Simulation summary

| Formula | Space group | Functional | Energy separation between the two highest valence bands [eV] |
|---|---|---|---|
| francium yttrium copper sulfide FrY2CuS4 | Cmcm | DFT (r2SCAN) | 0.00 |